hybrid DFT (HSE06) predicts that Ag₄C₄N₄TeS₃ (space group Pm, no. 6) (remark: doubtful: it includes the strain energy of another functional's geometry) has a ΔH_mix relative to AgCNS (Pnnm) and AgCNTe (Pnnm) of 8.303 meV per atom.
TPSS gives Ag₄C₄N₄Te₃S (space group Pm, no. 6) (remark: doubtful: it includes the strain energy of another functional's geometry) a ΔH_mix relative to AgCNS (Pnnm) and AgCNTe (Pnnm) of 5.290 meV per atom.